First-principles data

We ran LAK on r2SCAN geometries on a Ga atom (bonded to 4 O; 3.26 Å from the defect) at interstitial H (charge -1; as a hydroxyl; nearest metals Ga at 2.6 Å, In at 2.7 Å, In at 2.7 Å, In at 2.9 Å and Zn at 3.0 Å) in low-density a-InGaZnO$_{4}$ (ρ = 5.24 g/cm³) (remark: such values missed their lab check; a learned potential made the glass; metals trap two of the electrons, and in HSE06 such forms are almost never as stable as charge +1; includes a lasting rearrangement of the glass) and found that its C_Q (e²qQ/h) of ⁷¹Ga is 13.2 MHz.